First-principles data

Crystal; Symmetry; Case; Method; Result
Zn2Hg2S3Se; Pmm2, #25; uniaxially strained by -1.6% along [100]; Stillinger-Weber (force field); volume 23.0 Å³/atom
rutile VO2; -; -; WC; "density of states within about 0.2 eV of the Fermi energy 0.495 states/eV per atom; spin polarisation of the electronic states near the Fermi level 85.42 %; max. atomic spin moment ms 0.802 μ_B"